Computed values

formula, space group, method, result
Dy2SiO4Se, "Pbcm, No. 57", DFT-r2SCAN, electronic dielectric constant 4.79; vibrational part of the static dielectric constant 14.0; index of refraction (n) 2.19; birefringence magnitude 0.024; R (below E_g) 0.139; α_el 14.9 Å³ per formula unit
Ca2NF, "Fd-3m, No. 227", DFT-r2SCAN, frequency of the most intense IR-active phonon 360 cm⁻¹; intensity of the strongest infrared line 1886 km/mol; total intensity of the IR-active modes 2865 km/mol; maximum polar LO phonon wavenumber 568 cm⁻¹
FeVO4·H2O, "P-1, No. 2", r2SCAN+U and HSE06, maximum polar LO phonon wavenumber 3585 cm⁻¹
TiSn9O20, C2/m, DFT-r2SCAN, "single-axis rms displacement u_rms (Ti, 0 K) 0.039 Å; single-axis rms displacement u_rms (Sn, 0 K) 0.029 Å; single-axis rms displacement u_rms (O, 0 K) 0.053 Å"